- low-density a-InGaZnO4 model with ρ = 5.24 g·cm⁻³, O atom (neighbours Ga at 1.92 Å (which has 3 O), Zn at 1.93 Å (3 O), Zn at 1.94 Å (4 O), Zn at 2.08 Å (4 O); 2.83 Å from the defect) at an O vacancy (charge 0; the missing O was bonded to 2 Ga and 1 Zn; nearest metals Ga at 1.5 Å, Ga at 1.6 Å, Zn at 1.9 Å, Zn at 3.1 Å and Ga at 3.7 Å): HSE06 on r2SCAN geometries (remark: such values missed their lab check; a learned potential made the glass) NQCC C_Q for ¹⁷O 2.81 MHz, quadrupole asymmetry parameter η 0.77
- amorphous InGaZnO_x (In/Ga/Zn molar ratio 3/1/2), O atom (bonded to 3 In and 1 Zn; 3.78 Å from the defect) at an O vacancy (charge 0; the missing O was bonded to 2 In, 1 Ga and 1 Zn; nearest metals In at 1.5 Å, In at 1.7 Å, Ga at 2.3 Å, Zn at 2.9 Å and Ga at 3.4 Å): r2SCAN (remark: such values missed their lab check; a learned potential made the glass; includes a lasting rearrangement of the glass) NQCC C_Q for ¹⁷O -1.85 MHz, quadrupole asymmetry parameter η 0.80
- amorphous InGaZnO_x (In/Ga/Zn molar ratio 2/1/1), O atom (bonded to 3 In and 1 Ga; 2.78 Å from the defect) at an O vacancy (charge +2; the missing O was bonded to 2 In and 2 Zn; nearest metals Zn at 2.2 Å, Zn at 2.4 Å, In at 2.5 Å, In at 2.7 Å and Ga at 2.9 Å): HSE06 on r2SCAN geometries (remark: such values missed their lab check; a learned potential made the glass; includes a lasting rearrangement of the glass) NQCC C_Q for ¹⁷O 2.70 MHz
- amorphous In-Ga oxide (In:Ga = 1:1), O atom (bonded to 2 In and 1 Ga; to 3 In and 1 Ga without the defect; 2.41 Å from the defect) at an O vacancy (charge +2; the missing O was bonded to 2 In and 1 Ga; nearest metals Ga at 2.5 Å, In at 2.5 Å, In at 2.6 Å, Ga at 2.7 Å and In at 3.4 Å): LAK on r2SCAN geometries (remark: such values missed their lab check; a learned potential made the glass) NQCC C_Q for ¹⁷O 4.75 MHz
- amorphous In-Zn oxide (In:Zn = 1:2), O atom (bonded to 3 In and 2 Zn at 2.06 to 2.54 Å), defect-free, quenched sample 2: LAK on r2SCAN geometries (remark: such values missed their lab check; a learned potential made the glass) NQCC C_Q for ¹⁷O -1.40 MHz
- amorphous In-Ga-Zn oxide (In:Ga:Zn = 1:2:1), O atom (bonded to 3 Ga; 2.72 Å from the defect) at an O vacancy (charge 0; the missing O was bonded to 3 Ga; nearest metals Ga at 1.6 Å, Ga at 1.8 Å, Ga at 2.4 Å, Zn at 2.7 Å and Ga at 3.5 Å): LAK on r2SCAN geometries (remark: such values missed their lab check; a learned potential made the glass) NQCC C_Q for ¹⁷O 5.12 MHz
- amorphous InGaZnO_x (In/Ga/Zn molar ratio 5/1/3), O atom (bonded to 2 In, 1 Ga and 1 Zn; 2.94 Å from the defect) at an O vacancy (charge +2; the missing O was bonded to 1 Ga and 2 Zn; nearest metals Zn at 2.4 Å, Ga at 2.5 Å, Zn at 2.7 Å, Zn at 3.0 Å and Zn at 3.4 Å): LAK on r2SCAN geometries (remark: such values missed their lab check; a learned potential made the glass; includes a lasting rearrangement of the glass; the sign means little, as η is near 1) NQCC C_Q for ¹⁷O -2.47 MHz
- amorphous Ga2O3, O atom (bonded to 3 Ga; 3.64 Å from the defect) at interstitial H (charge +1; as a hydroxyl; nearest metals Ga at 2.2 Å, Ga at 2.3 Å, Ga at 2.6 Å, Ga at 2.9 Å and Ga at 2.9 Å): r2SCAN (remark: such values missed their lab check; a learned potential made the glass; includes a lasting rearrangement of the glass) NQCC C_Q for ¹⁷O 5.22 MHz, quadrupole asymmetry parameter η 0.37
- amorphous InGaZnO_x (In/Ga/Zn molar ratio 1/3/6), O atom (bonded to 1 Ga and 4 Zn; 3.41 Å from the defect) at an O vacancy holding two H (charge 0; as two H on metals; the missing O was bonded to 1 Ga and 3 Zn; nearest metals Ga at 1.9 Å, Zn at 2.0 Å, Zn at 2.0 Å, Zn at 2.3 Å and Ga at 3.4 Å): r2SCAN (remark: such values missed their lab check; a learned potential made the glass) NQCC C_Q for ¹⁷O -1.93 MHz, quadrupole asymmetry parameter η 0.75
- amorphous InGaZnO_x (In/Ga/Zn molar ratio 1/1/2), O atom (bonded to 1 In, 1 Ga and 2 Zn; 3.96 Å from the defect) at interstitial H (charge +1; as a hydroxyl; nearest metals In at 2.5 Å, In at 2.6 Å, Zn at 2.7 Å, In at 2.8 Å and Zn at 2.8 Å): LAK on r2SCAN geometries (remark: such values missed their lab check; a learned potential made the glass) NQCC C_Q for ¹⁷O 2.54 MHz